Simulation summary

Task: estimate the r²SCAN+U+rVV10 result for TlIn2TiBr6 (P-1).
Answer: cell volume per atom 33.0 Å3/atom

Task: estimate the r²SCAN result for Ca2Mg2As3 (C2/m).
Answer: cell volume per atom 23.7 Å3/atom